MgY2CoC (P4/mmm) was studied in DFT (PBEsol), where its electronic DOS in a window of about ±0.4 eV centered on the Fermi energy equals 0.606 states/eV per atom.

A neutral niobium-on-vanadium antisite (Nb_V) in V₂NbTa₂C₅ (R-3m) (40-atom cell) was studied in HISS (remark: doubtful: the cells may differ in a second way, such as a distortion that only some of them made, so their differences needn't come from the stated change), where its electronic DOS in a window of about ±0.4 eV centered on the Fermi energy equals 0.284 states/eV per atom.

Fe₂SN₃ (Pm) was studied in r2SCAN meta-GGA (remark: doubtful: the cell isn't fully relaxed), where its net magnetization equals 0.4 μB per atom.

A substitutional cadmium impurity at the palladium site (Cd_Pd) in VPd₃ (Pm-3m) (1 in 24) was studied in r2SCAN meta-GGA (remark: not the ground state), where its lattice constant a equals 3.897 Å, its average of the 12 shortest interatomic distances from the doping site equals 2.795 Å and its ΔV_atom/V_atom equals 1.137 %.

A neutral aluminum-site vacancy (V_Al) (site 1 of 2) in Ga₄Al₃As₇ (C2) (28-atom cell) was studied in HSE06 hybrid DFT (remark: doubtful), where its total magnetic moment per cell equals 0.000 μB and its highest spin moment of any atom equals 0.000 μB.

Within r2SCAN meta-GGA, a neutral Sr interstitial in Sr3Ga3Al2 (P21/m) (32-atom cell) is found to have an electronic DOS in a window of about ±0.4 eV centered on the Fermi energy of 0.311 states/eV per atom.

A neutral nickel-site vacancy (V_Ni) (8-fold site) in Ni₅Ge₃ (P6₃/mcm) (32-atom cell, Ni-rich) was studied in HSE06 hybrid DFT (remark: doubtful: it includes the strain energy of another functional's geometry), where its defect formation enthalpy ΔHf equals 0.7 eV.

CsK₄CuBi₂ (R-3m) was studied in HSE06 hybrid DFT, where its computed band gap Eg equals 0.8 eV.

The (001) surface of CoTeO3 (Pnma) (7.9 Å film) was studied in HSE06 hybrid DFT (remark: not the ground state), where its highest spin moment of any atom equals 2.692 μB.

Fe₂₅Ir₂ (R3m) (far pair) was studied in HISS (remark: doubtful: it includes the strain energy of another functional's geometry), where its E_int of the pair (< 0 for attraction) equals 1.460 eV.

Within PET-OMat-S+D3(BJ) (machine-learned potential), the neutral hydrogen interstitial (Hᵢ) in SrCu₂GeS₄ (P3₂21) (24-atom cell, from the pure elements) is found to have a defect formation enthalpy ΔHf of 0.7 eV.

copper cadmium germanium selenide (Pmn2₁) was studied in DFT (PBEsol), where its volume per atom equals 23 Å^3/atom.

PdNb₂Te₆ (C2/m) was studied in r²SCAN+D3(BJ), where its electronic DOS in a window of about ±0.2 eV centered on the Fermi energy equals 0.279 states/eV per atom.

Within r2SCAN meta-GGA, Mg₂AgInS₄ (Cm) is found to have an electron effective mass of 0.23 m₀.

Within PBEsol+D3(BJ), MgCdCu3Si (P63mc) (remark: doubtful: it includes the strain energy of another functional's geometry) is found to have an enthalpy of formation of -0.2 eV per atom.

Within vdW-DF-cx, a (10-10)-oriented surface of MgYZn (P-62m) (19.3 Å film) is found to have a vacuum work function of 2.4 eV.

Within r2SCAN meta-GGA, Sr₃MnNi₂O₉ (P-3m1) is found to have a ρ_calc of 5.813 g/cc, an average distance from each atom to its closest neighbor of 2.052 Å, a lattice constant a of 5.383 Å, a c lattice constant of 6.592 Å, an average distance between Ni and its 6 nearest neighbours of 1.909 Å and an average distance between Mn and its 6 nearest neighbours of 1.892 Å.

A neutral oxygen-site vacancy (V_O) (site 2 of 4) in trisilver arsenate (P-1) (32-atom cell, from the pure elements) was studied in DFT (PBEsol), where its defect formation enthalpy ΔHf equals 1.5 eV.

BaTiV2O8 (C2/m) was studied in DFT (PBEsol), where its electron effective mass equals 1.04 m₀.

Within HSE06 hybrid DFT, Sc₄Ta₂BC₃ (P1) is found to have a computed band gap Eg of 0.0 eV.

Within rev-vdW-DF2, SbTe (P-3m1) is found to have a lattice constant a of 4.342 Å and a c lattice constant of 23.76 Å. Experiment gives it a = 4.26, c = 23.9 Å (BiSe type).

Within r2SCAN meta-GGA, a neutral magnesium-site vacancy (V_Mg) (site 1 of 2) in Mg₂Zn₆S₇Se (Cm) (32-atom cell, from the pure elements) is found to have a defect formation enthalpy ΔHf of 5.9 eV.

A (001)-oriented surface of HfTi₅In₆ (Immm) (6.3 Å film) was studied in r2SCAN meta-GGA, where its surface energy γ equals 1.4 J m⁻².

Within r²SCAN+SOC, a (110)-oriented surface of AuZnGe (F-43m) (10.7 Å film) is found to have an electronic DOS in a window of about ±0.2 eV centered on the Fermi energy of 0.258 states/eV per atom.

Within DFT (PBEsol), a neutral nickel-on-cobalt antisite (Ni_Co) in CoNi₂ (Immm) (27-atom cell, Ni-rich) is found to have a defect formation enthalpy ΔHf of 0.0 eV.

The neutral lithium interstitial (Liᵢ) in LaOH (F-43m) (24-atom cell, from the pure elements) was studied in r²SCAN+rVV10, where its defect formation enthalpy ΔHf equals 1.5 eV.

The (11-20) surface of MgSnCoF6 (P312) (10.6 Å film) was studied in DFT (PBEsol), where its highest spin moment of any atom equals 2.596 μB.

Within r2SCAN meta-GGA, a (100)-oriented surface of Ag₂CdSiS₄ (I-42m) (5.5 Å film) is found to have a CBM depth below vacuum of 3.4 eV.

Within HSE12s, the (010) surface of MnRh6Al5 (Cmmm) (18.9 Å film) is found to have a computed band gap Eg of 0.0 eV.

The (100) surface of Hf2PdSi2 (Immm) (5.7 Å film) was studied in HSE06 hybrid DFT, where its computed band gap Eg equals 0.0 eV.

Within rVV10, a substitutional chlorine impurity at the selenium site (Cl_Se) (site 3 of 4) in silicon(IV) selenide (P2₁/c) (1 in 32) (remark: doubtful) is found to have a computed maximum gap around the Fermi energy of 0.820 eV. Experiment gives undoped SiSe2 (phase not stated) a band gap of 2.4 eV.

Within HISS, Ir substituting for Sn in Ta3Sn (Pm-3n) (1 in 8) is found to have an electronic DOS in a window of about ±0.4 eV centered on the Fermi energy of 0.678 states/eV per atom.